Calculated properties

Crystal	Space group	System	Theory	d_min(Re–Re) [Å]	Closest Re···Sc contact [Å]	Closest Re···Al contact [Å]	d_min(Sc–Sc) [Å]	Closest Sc···Al contact [Å]	d_min(Al–Al) [Å]
cubic intermetallic Al3Sc	Pm-3m	randomly distributed substitutional Re on Al sites, 12.0 per 100 lattice sites, or 16% of the Al sites	GGA-PBEsol	2.46	2.72	2.65	3.79	2.74	2.66